DFT results

defect complex of an oxygen vacancy and an added hydrogen atom near the a-Al2O3/a-InGaZnO4 heterointerface, 2.5 Å deep in a-InGaZnO4, measured from interface 2
functional: DFT-HSE06
remark: one site in one model; the passivant doesn't stay bonded at the defect
M_tot (spin) for charge state +1: 0.00 Bohr magnetons
shortest bond length of the H atom, to O, charge state +1: 0.967 Å
q_IAO(H), charge state +1: 0.38 e

Si-rich a-SiN:H (13% H) containing one added Mo atom, in charge state 0, mean value across supercells
functional: DFT-r2SCAN
remark: the glass is a bond-switching model
total spin magnetic moment at the top of the migration barrier: 1 Bohr magnetons
nearest-neighbor distance of Mo at the transition state of migration: 2.02 Å
network deformation energy of the glass in the activated state of the diffusion hop: 4.85 eV

SiO2 on (001) silicon (model 3), Si dangling bond (backed by three Si, a model of the Pb1 centre) with added F near the interface, in the silicon, 1.1 Å away from interface 1
functional: DFT-HSE06
remark: one site in one model
M_tot (spin) for charge state 0: 0.00 Bohr magnetons
shortest bond length of the F atom, to Si, charge state 0: 1.611 Å
q_IAO(F), charge state 0: -0.54 e

interstitial H near the interface of SiO2 on Si0.75Ge0.25(110) strained to Si, 5.2 Å into the amorphous SiO2 from interface 2, bonded to 1 O at charge +1, bonded to 1 Si at charge -1
functional: DFT-HSE06
remark: one site in one model
M_tot (spin) for charge state +1: 0.00 Bohr magnetons
shortest bond length of the H atom, to O, charge state +1: 1.029 Å
q_IAO(H), charge state +1: 0.42 e

one O2 molecule on free-standing monolayer 1H-WS2 with two S vacancies, one in each face and as close as they can be, noncovalently adsorbed
functional: HSE06-D3(BJ) on r²SCAN+rVV10 geometries
remark: the molecule can also react with the sheet
total spin magnetic moment: 2 Bohr magnetons
calculated E_LUMO − E_HOMO at Γ (79 sheet atoms per periodic cell): 1.82 eV

single nitrogen atom on a perfect, unsupported monolayer of hexagonal BN, at the transition state for permeation
functional: HSE06-D3(BJ) on r²SCAN+rVV10 geometries
remark: bonds of the sheet break open; changing places with one of the sheet's atoms may be far easier; changing places with one of the sheet's atoms is probably far easier
total spin magnetic moment: 1 Bohr magnetons
calculated E_LUMO − E_HOMO at Γ (72 sheet atoms per periodic cell): 2.63 eV

Ru on Mo's site in free-standing monolayer 2H-MoS2
functional: DFT-HSE06
remark: such sites, shapes and spins missed their lab check
net magnetic moment from spin at q = +2: 0.0 Bohr magnetons
d(Ru–S) to the nearest neighbour at q = +2: 2.36 Å
Bader charge of the Ru atom in charge state +2: 0.53 e
net magnetic moment from spin at q = +1: 1 Bohr magnetons
d(Ru–S) to the nearest neighbour at q = +1: 2.33 Å
Bader charge of the Ru atom in charge state +1: 0.57 e

H interstitial near the amorphous Al2O3/amorphous SiO2 interface, host a-Al2O3, depth from interface 1: 2.1 Å, bonded neighbors: 1 O at q = +1, 2 Al at q = -1
functional: DFT-HSE06
remark: one site in one model
M_tot (spin) for charge state 0: 1 Bohr magnetons
q_IAO(H), charge state 0: 0.08 e
highest Hirshfeld atomic spin density, on H, q = 0: 0.52 Bohr magnetons